First-principles data

1. diamond cubic Si (Fd-3m), Au on Si's site next to interstitial Fe, charge -1, spin 2, about Cs symmetry, nucleus: Si with 4 Si at 2.36 Å, 6.05 Å from the atom with the most spin, mean of 2 alike: PBEsol on HSE06 geometries (remark: the ground state is unsure; another electronic state than HSE06's; not a gapped ground state in this method) Voronoi spin population of the atom 0.016 electrons
2. m-HfO2, substitutional Si on the Hf site adjacent to substitutional Ti on the Hf site, charge +1, spin 1/2, about C1 symmetry, nucleus: Hf with 7 O at 2.05 to 2.23 Å, 3.71 Å from the atom with the most spin: DD-PBE0 on HSE06 geometries (remark: a lower, rearranged state exists) Voronoi spin population of the atom -0.004 electrons
3. hexagonal La2O3, substitutional Cr on the La site, charge 0, spin 3/2, about Cs symmetry, nucleus: Cr with 4 O at 1.86 to 1.94 Å, part of the defect and with the most spin: DD-PBE0 on HSE06 geometries Voronoi spin population of the atom 2.782 electrons
4. 4H-SiC (P63mc), Be on Si's site next to Ti on Si's site, 4H polytype, charge 0, spin 1, on the hexagonal site of Si and the quasi-cubic site of Si, about Cs symmetry, nucleus: Si with 4 C at 1.87 to 1.90 Å, 1.87 Å from the atom with the most spin, mean of 2 alike: PBEsol on HSE06 geometries Voronoi spin population of the atom 0.013 electrons
5. monoclinic ZrO2 (P21/c), Ga on Zr's site next to Nb on Zr's site, charge -1, spin 1/2, about C1 symmetry, nucleus: Zr with 7 O at 2.06 to 2.27 Å, 3.43 Å from the atom with the most spin: PBEsol on HSE06 geometries Voronoi spin population of the atom 0.013 electrons
6. ordered Hf0.5Zr0.5O2 (No. 7), substitutional Sc on the Hf site adjacent to substitutional Y on the Zr site, polar orthorhombic phase, Hf and Zr in alternate (001) planes, charge -1, spin 1/2, about C1 symmetry, nucleus: Hf with 7 O at 2.03 to 2.26 Å, 4.55 Å from the atom with the most spin: r2SCAN on HSE06 geometries (remark: this charge is never the stable one) Voronoi spin population of the atom 0.001 electrons
7. zincblende GaP, substitutional Zn on the Ga site adjacent to a missing P atom, charge +1, spin 1/2, about C3v symmetry, nucleus: Ga with 3 P at 2.32 Å, with the most spin, mean of 3 alike: PBEsol on HSE06 geometries (remark: this charge is never the stable one) Voronoi spin population of the atom 0.192 electrons